Calculated properties

DFT (r2SCAN) predicts that a (100) slab of CaLa$_{2}$Ni$_{2}$ [Cmmm] (8.3 Å slab) (remark: doubtful: the cells may differ in a second way, such as a distortion that only some of them made, so their differences needn't come from the stated change) has a surface energy of 0.75 J/m^2.

hybrid DFT (HSE06) predicts that a (010) slab of AgAlS$_{2}$ [Pna2$_{1}$] (3.9 Å slab) has a surface energy of 0.42 J/m^2.

HISS predicts that a (010) slab of Rh$_{2}$CuAl$_{8}$ [C2/m] (13.6 Å slab) (remark: doubtful: it includes the strain energy of another functional's geometry) has a surface energy of 1.15 J/m^2.

DFT (r2SCAN) predicts that the (11-20) surface of PbSe [P63/mmc] (4.2 Å film) has a surface energy of 0.24 J/m^2.